Calculated properties

When Nb2NiO6 [P-421m] is calculated with N12 (remark: doubtful: it includes the strain energy of another functional's geometry), the formation energy is -2.19 eV per atom. We ran DFT-PBEsol on VBaBr6 [R-3] and found that its formation energy is -1.43 eV per atom. When MgSc2SnO6 [P-3m1] is calculated with HSE06+D3, the density is 4.471 g/cm³, the mean distance to the nearest neighbour is 2.007 Å, the lattice constant a is 3.348 Å, the lattice constant c is 12.59 Å and the mean distance from the Sc site to its 4 nearest neighbours is 1.971 Å. When SnPdSc [P-62m] is calculated with DFT-r2SCAN, the volume is 19.5 Å³ per atom. We ran vdW-DF2 on Al4N3P [Amm2] and found that its transverse speed of sound in a polycrystal is 5.574 km/s and its elastic Debye temperature is 775.3 K. We ran DFT-HSE06 on Pt9Fe7 [I4/mmm] (remark: not the ground state) and found that its computed band gap is 0.00 eV. We ran PBEsol+DMFT on 2H-BaNiO3 [P63/mmc] (+1% biaxial strain in the (0001) plane) and found that its computed band gap is 2.00 eV. When Pt6CrNb [P4/mmm] is calculated with BEEF-vdW, the density of states within about 0.2 eV of the Fermi level is 0.775 states/eV per atom, the spin polarisation near the Fermi level is 57.10 % and the largest spin moment on one atom is 3.235 μB.